DFT results

According to r2SCAN, SrNi2C2 in Cmmm has a crystallographic density D_x of 4.87 g cm⁻³, a decomposition energy ΔE_d (compound minus competing phases) of 170 meV per atom, a cohesion energy of 5.25 eV per atom and a D(E_F) of 0.23 per eV per atom.
At the r2SCAN level, rhombohedral manganese silver germanide Mn₅AgGe₄ in R3̄, no. 148 shows a formation energy from the elements of -0.1 eV per atom.
At the r2SCAN level, orthorhombic Li₂Zn₃P₂H₂ in P2₁2₁2₁, no. 19 shows a formation energy from the elements of -0.4 eV per atom.
At the r2SCAN level, the orthorhombic intermetallic Sc₂ZnAl₃ (110) surface in Fmmm, no. 69 shows an E_surf of 1.4 J m⁻².
At the r2SCAN+rVV10 level, TiVO4(NO3) in P21/m shows a crystallographic density D_x of 2.82 g cm⁻³, a decomposition energy ΔE_d (compound minus competing phases) of 43 meV per atom and a cohesion energy of 5.40 eV per atom.
At the r2SCAN level, rhombohedral intermetallic LaCu₂Au₄ in R3̄m, no. 166 shows a net magnetization of 0.0 μB per atom.
According to the learned potential PET-MAD, at its own relaxed structure and not DFT's, Na2Pb in P6/mmm has a mean atomic volume of the MLFF-optimized structure of 27.45 Å³ per atom, a MLFF-predicted E_form after MLFF relaxation of -0.230 eV per atom and a MLIP energy above competing phases (MLIP-relaxed structures) of 32 meV per atom.
According to PBEsol, rhombohedral vanadium aluminum carbide VAl₃C₃ in R3m, no. 160 has a bulk modulus K of 169 GPa.
At the r2SCAN+rVV10 level, orthorhombic strontium tin phosphide SrSnP₂ in P2₁2₁2₁, no. 19 shows a net magnetization of 0.0 μB per atom.
According to r2SCAN+rVV10, CsYSn4S10 in P-1 has a crystallographic density D_x of 3.87 g cm⁻³, a decomposition energy ΔE_d (compound minus competing phases) of 18 meV per atom and a cohesion energy of 4.03 eV per atom.
At the r2SCAN+U level, orthorhombic AgNiFeSnO₅ in Pmn2₁, no. 31 shows an energy lowering from the most stable collinear to a spiral spin structure of 5.7 meV per magnetic atom, a magnitude of the spin-spiral wave vector q of 295 ° per nm, a spin-spiral wavelength λ of 12 Å and a departure from collinearity between the closest mutually rotated neighbouring moments in the spiral of 85 °.
According to the learned potential PET-MAD, at its own relaxed structure and not DFT's, monoclinic AlHfBO₅ in C2/c, no. 15 has a mean atomic volume of the MLFF-optimized structure of 9.57 Å³ per atom, a MLFF-predicted E_form after MLFF relaxation of -3.222 eV per atom and a MLIP energy above competing phases (MLIP-relaxed structures) of 64 meV per atom.
At the r2SCAN level, Ba5P2F4 in P3m1 shows a G of 13 GPa and a Young's modulus of 35 GPa.
According to r2SCAN+rVV10, rhombohedral bismuth tin telluride BiSnTe₃ in R3̄, no. 148 has a calculated minimum direct band gap of 0.41 eV.
According to r2SCAN, rhombohedral Zr₁₂Ti₃MnRu₈O₄ in R3̄m, no. 166 has a maximum local moment m_max of 3.38 Bohr magnetons, a volume magnetization μ_0M of 0.00 T, a magnitude of the spin polarisation of the Fermi-level density of states of 0.00 % and an E(lowest non-FM order) − E(FM) of -9 meV per magnetic atom.
According to r2SCAN, monoclinic Sr₂IrSiSe₆ in P2₁, no. 4 has an average volume per atom of 27 Å³ per atom.